La3YO (Pm-3m), at 0.5 GPa; DFT-PBEsol; lattice constant a: 5.079 Å; density: 6.611 g/cm³; mean distance to the nearest neighbour: 2.750 Å
B11 TiAu (P4/nmm), +1.6% uniaxial strain along [001]; DFT-HSE06; lowest optical phonon at the zone centre (negative if imaginary): 103.6 cm⁻¹
rhombohedral Al2Ga3AsSb4 (#160), -2.4% uniaxial strain along [0001]; DFT-r2SCAN (remark: without LO-TO splitting); highest zone-center phonon: 341 cm-1
rock-salt magnesium monoxide, -1% uniaxial strain along [001]; GW (G0W0 from HSE06); calculated band gap: 8.24 eV [experiment: unstrained MgO (Fm-3m): band gap 7.6 eV]
Ag3VTe4 (P-43m); PBEsol+DMFT; largest lasting moment of a d shell in the paramagnet: 0.158 μB; largest instantaneous moment of a d shell: 1.858 μB
orthorhombic Mg5S3SeTe (#44); DFT-PBEsol; lowest optical phonon at the zone centre (negative if imaginary): 44.50 cm⁻¹; mean electronic relative permittivity: 4.655; long-wavelength refractive index (mean over directions): 2.158
tetragonal RhEuSi (#129); DFT-HSE06 (remark: doubtful: it relaxed to a cell whose proportions differ from the given one's by over 8%); elastic constant C13: 19.50 GPa; elastic constant C33: 22.26 GPa; elastic constant C44: 28.65 GPa; largest spin moment on one atom: 7.051 μB; Poisson's ratio (Hill average): 0.155; longitudinal speed of sound in a polycrystal: 3.556 km/s
tetragonal ZnHfMg (#129); r2SCAN+SOC; density of states within about 0.2 eV of the Fermi level: 0.522 states/eV per atom
orthorhombic MoRu2Nb3 (#38); DFT-PBEsol (remark: without LO-TO splitting); highest zone-center phonon: 264 cm-1
tetragonal CdAu2SiTe4 (#121); DFT-PBEsol (remark: without LO-TO splitting); highest zone-center phonon: 327 cm-1
orthorhombic MoZr2HfN4 (#47); DFT-PBEsol (remark: without LO-TO splitting); highest zone-center phonon: 547 cm-1
orthorhombic Ga6Ir2CeLa (#38); DFT-r2SCAN; density of states within about 0.2 eV of the Fermi level: 0.884 states/eV per atom
rhombohedral Ga2Al3As4Bi (#160); DFT-PBEsol; lowest optical phonon at the zone centre (negative if imaginary): 30.21 cm⁻¹; mean lattice thermal conductivity at 300 K: 11.03 W/(m K); lattice thermal conductivity across the c axis at 300 K: 14.26 W/(m K); mean lattice thermal conductivity at 300 K with a single isotope of each element: 11.11 W/(m K)
trigonal W2InLuO8 (#164); PET-OMat-S (machine-learned potential); volume: 19.8 Å³/atom
rhombohedral GaY3O6 (#146); DFT-PBEsol; bulk modulus: 152 GPa
cubic CoAgP (#216), on the lattice of RhCoP; DFT-PBEsol; calculated band gap: 0.00 eV
BaHfF6 (R-3m); DFT-PBEsol (remark: doubtful); hole mass (harmonic mean over directions): 3.214 m_e
tetragonal SnSi9 (#82); DFT-PBEsol (remark: doubtful); mean electronic relative permittivity: 14.37; mean lattice thermal conductivity at 300 K: 29.59 W/(m K); lattice thermal conductivity across the c axis at 300 K: 29.89 W/(m K); lattice thermal conductivity along the c axis at 300 K: 28.98 W/(m K); mean lattice thermal conductivity at 300 K with a single isotope of each element: 31.22 W/(m K); long-wavelength refractive index (mean over directions): 3.790
NaLiV2S4 (P-3m1); PET-OMAD-S (machine-learned potential) (remark: without LO-TO splitting); highest zone-center phonon: 451 cm-1
Mg4P6Sb12S (I-43m); DFT-PBEsol; density of states within about 0.4 eV of the Fermi level: 0.446 states/eV per atom
rhombohedral Ga5In2P3As4 (#160); DFT (LDA) (remark: doubtful: it includes the strain energy of another functional's geometry); formation energy: -0.30 eV/atom
scheelite-type yttrium vanadate, -2% uniaxial strain along [001]; DFT-HSE06; calculated smallest direct gap: 4.384 eV [experiment: unstrained YVO4 (I41/amd): optical gap 4.0 eV (approximate absorption edge)]
tetragonal Sr4GeS5 (#79); DFT-HSE06; lowest optical phonon at the zone centre (negative if imaginary): -45.33 cm⁻¹
monoclinic GaLa4PS2 (#10); DFT-r2SCAN (remark: doubtful); electron-phonon coupling constant λ: 0.218; electrons' mean free path at 300 K: 8.458 nm